[r²SCAN + Landauer transport] P substituting for Cu at the Σ5 (310)[001] symmetric tilt grain boundary in θ-CuAl2, solute coverage of 1.1 nm⁻² (remark: this method missed its lab check on pure metals' clean boundaries; may include another fault beside the boundary; may not be converged): segregation-induced change in GB specific resistance = 0.127 fΩ m², AR = 0.629 fΩ m², R̄ = 36.8 %, conductance per area from the Landauer formula = 0.5851 ×10¹⁵ S/m²
[PBEsol + Landauer transport] NiAl (CsCl-type) Σ7(321)[-111] STGB with Cu substituted for Ni, solute coverage of 3.26 nm⁻² (remark: the same calculation in r2SCAN missed its lab check on pure metals' clean boundaries; may not be converged): segregation-induced change in GB specific resistance = 0.004 fΩ m², AR = 0.713 fΩ m², R̄ = 42.8 %, conductance per area from the Landauer formula = 0.6003 ×10¹⁵ S/m²
[LAK + Landauer transport] Ru segregated at the fcc Ir Σ5 (310)[001] symmetric tilt GB, substituted for Ir, areal solute concentration 1.07 atoms/nm² (remark: the same calculation in r2SCAN missed its lab check on pure metals' clean boundaries; may not be converged): segregation-induced change in GB specific resistance = 0.013 fΩ m², AR = 0.833 fΩ m², R̄ = 62.6 %, conductance per area from the Landauer formula = 0.7521 ×10¹⁵ S/m²
[PBEsol + Landauer transport] Ru at the Σ3 (111)[1-10] symmetric tilt grain boundary (coherent twin) in fcc Rh, substituting for Rh, 3.2 solute atoms per nm² (remark: the same calculation in r2SCAN missed its lab check on pure metals' clean boundaries; the solute hardly binds there; the solute's site lies off the boundary plane; may not be converged): segregation-induced change in GB specific resistance = 0.0296 fΩ m², AR = 0.108 fΩ m², R̄ = 19.1 %, conductance per area from the Landauer formula = 1.778 ×10¹⁵ S/m²
[PBEsol with spin–orbit coupling + Landauer transport] O at the Σ = 9 (114)[1-10] symmetric tilt grain boundary in bcc W, interstitial dopant, areal concentration 2.35×10¹⁸ m⁻² (remark: the same calculation in r2SCAN missed its lab check on pure metals' clean boundaries; the functionals differ widely on the added resistance; may not be converged): segregation-induced change in GB specific resistance = 0.010 fΩ m², AR = 1.61 fΩ m², R̄ = 56.4 %, conductance per area from the Landauer formula = 0.3515 ×10¹⁵ S/m²
[LAK + Landauer transport] Ni at the Σ3(111)[1-10] symmetric tilt CTB of fcc Al, substituted for Al, areal solute concentration 7.24 atoms/nm² (remark: the same calculation in r2SCAN missed its lab check on pure metals' clean boundaries; the solute hardly binds there; the solute's site lies off the boundary plane; may not be converged): segregation-induced change in GB specific resistance = 0.344 fΩ m², AR = 0.479 fΩ m², R̄ = 39.6 %, conductance per area from the Landauer formula = 0.8268 ×10¹⁵ S/m²
[LAK + Landauer transport] Ta at the fcc Cu Σ27 (115) symmetric tilt boundary about [1-10], substituted for Cu, areal solute concentration 1.0 atoms/nm² (remark: the same calculation in r2SCAN missed its lab check on pure metals' clean boundaries; may depend on the cell's size; may not be converged; the boundary changed form in its last relaxation): segregation-induced change in GB specific resistance = 0.22 fΩ m², AR = 0.345 fΩ m², R̄ = 28.0 %, conductance per area from the Landauer formula = 0.8114 ×10¹⁵ S/m²